ωB97M-V//r2SCAN+rVV10 gives the reaction Cu(PMe3)* + Br* → Cu vacancy + CuBr(PMe3)(g) at a top Cu atom (originally bonded to 3 Br) on CuBr(110) (1.78 nm² cell) (remark: not checked against measurements; the whole slab distorted, so it may not be the real surface) an energy to desorb the etch product of 2.09 eV.

r2SCAN on r2SCAN+rVV10 geometries predicts that a Ti atom (in C4H11O3Ti; bonded to 3 O, and to 2 O of the surface) of the adsorbed product of the step O-Ti(OEt)3* + H2O → O-Ti(OH)(OEt)2* + EtOH (earlier: Ti(OEt)4 monomer binds at O-H and loses OEt as EtOH) on hydroxylated anatase TiO₂(001) surface (4.7 terminal OH/nm²) (surface concentration Γ = 0.78 nm⁻²) (remark: the real surface's full reconstruction is left out; the product may have lower forms) has a net Bader charge of the titanium atom in the ground state of 2.26 e, a QTAIM charge of Ti in the presence of the core hole, including the hole's charge of 2.06 e and an extra electrons in the adsorbate's Bader volumes with the core hole relative to the ground state (overestimate of charge transfer) of 0.50.

DD-r2SCAN predicts that a vanadium-for-Mg substitution in rock-salt magnesium monoxide (energetically preferred configuration in each charge state) (remark: the supercell may bias an open shell's anisotropy; not checked against measurements) has a minimum principal component of the elastic dipole tensor, charge state +2, Fermi level at the valence band maximum (positive for expansion) of 1.2 eV, a middle eigenvalue of the elastic dipole tensor, charge state +2, EF at the valence band maximum (positive for lattice expansion) of 2.2 eV and a maximum eigenvalue of the elastic dipole tensor Pij for q = +2 and EF = E_VBM (positive = expansive) of 2.2 eV.

r2SCAN+rVV10//rev-vdW-DF2 gives SiClF₃_ads → SiClF₂_ads + F_ads on silicon-terminated Mo₅Si₃(110) (remark: the same calculation in rev-vdW-DF2 missed its lab check; DFT didn't follow the whole path) a forward barrier Ea,fwd, referenced to the adsorbed reactant of 0.83 eV and a transition-state level on the energy profile, with the gas-phase reactant as zero of 0.52 eV.

BEEF-vdW on rescaled rev-vdW-DF2 geometries predicts that Rh in place of one Al atom in the top plane of the Al/Rh-terminated RhAl(110) surface (remark: the same calculation in rev-vdW-DF2 missed its lab check on pure metals) has an E_f(Rh_Al) with respect to solid Rh and Al of 2.35 eV and an impurity segregation energy, E(this site) − E(same site type 4.3 Å deep) of -0.60 eV.

DFT-r2SCAN predicts that a Ga atom (bonded to 5 O; 2.42 Å from the defect) at interstitial H (charge +1; as a hydroxyl; nearest metals Ga at 2.4 Å, Ga at 2.4 Å, Zn at 2.5 Å, Zn at 2.6 Å and Zn at 2.9 Å) in Ga-Zn-O in the amorphous phase (Ga:Zn at. ratio 1:1) (remark: such values missed their lab check; a learned potential made the glass) has a gallium-71 quadrupolar coupling C_Q of 16.1 MHz and an electric-field-gradient (EFG) asymmetry η of 0.22.

DFT-r2SCAN gives a free-standing (11-20) slab, 0.85 nm thick, of Al₃Ir (No. 194) (4-monolayer film, J ∥ [1-100], 300 K) (remark: not checked against measurements) a ballistic conductance per unit width at E − EF = -0.2 eV of 5.67 G₀/nm, a ballistic conductance per unit width at E − EF = -0.1 eV of 5.48 G₀/nm, a ballistic conductance per unit width at E − EF = +0.1 eV of 4.55 G₀/nm and a ballistic conductance per unit width at E − EF = +0.2 eV of 4.66 G₀/nm.

PBEsol ΔSCF on HSE06 geometries predicts that an Al atom (bonded to 4 O at 1.82 to 2.04 Å and 1 Al at 2.78 Å; 1.6 Å from the defect's centre; 2.5 Å into the amorphous Al2O3 from the interface) at an O vacancy (charge 0; 2.8 Å into the amorphous Al2O3 from the interface) in a stack of Al2O3 on Si(001) (remark: atoms' shifts narrowly missed their lab check; one small model of the interface; the frozen core made Al's shifts 12% off in test molecules) has an Al 2p BE shift (reference: mean peak position inside the amorphous Al₂O₃, defect absent) of -0.62 eV, an aluminum 2p chemical shift excluding final-state screening, referred to the average photoemission line inside the amorphous Al₂O₃ film without the defect of 0.17 eV and an Al 2p binding energy shift arising from final-state effects, relative to the average line inside the amorphous Al₂O₃ in the absence of the defect of -0.79 eV.

HISS + transition-state theory with r2SCAN prefactors predicts that O vacancy in amorphous In–Ga–Zn–O with a cation ratio In:Ga:Zn of 5:1:6 (independent structural model 2 with 162 atoms) (remark: a learned potential made the glass; not checked against measurements; corrected for the glass's own relaxation) has a log₁₀(D / cm² s⁻¹) in charge state +2 at 100 °C of -20.3, a log₁₀(D / cm² s⁻¹) in charge state +2 at 200 °C of -16.1, a log₁₀(D / cm² s⁻¹) in charge state +2 at 300 °C of -13.5 and a log₁₀(D / cm² s⁻¹) in charge state +2 at 400 °C of -11.6.

rev-vdW-DF2 gives IrCl on IrSi(011) (axes b < a < c), Si termination, precovered with 2.5 Cl per nm² (A = 1.57 nm²) a nearest-neighbour Ir_ads–Si_surf distance of 2.26 Å, a shortest Ir-Ir bond length at the adsorbate/surface interface of 2.62 Å and an adsorbate Ir–Cl bond length of 2.25 Å.

DFT-r2SCAN gives Si_Ga at the Ga core of the Lomer edge dislocation in gallium monophosphide (No. 216) (Burgers vector 1/2⟨110⟩, line along ⟨110⟩, glide plane (001), core structure: 5/7 ring, one defect per 15.4 Å of line) (remark: the crystal between the cell's cores is strongly sheared) a nearest-neighbor distance of Si at the dislocation core, charge state +1 of 2.20 Å, a Löwdin Q(Si), core site, charge state +1 of 0.48 e, a distance from the dislocation core center to the most stable site, q = +1 of 4.4 Å and a Voronoi excess volume, before segregation, of its most favourable core site at charge +1 of -10.6 %.

RPBE on r2SCAN geometries predicts that interstitial Mn diffusion in molybdenum monocarbide (No. 187) (remark: not checked against measurements) has an in-plane migration barrier, (001) plane of 1.41 eV, an upper limit on the migration energy for diffusion in all three dimensions of 3.21 eV and a highest saddle-point energy along the Mn diffusion path relative to bulk Mn of 7.13 eV.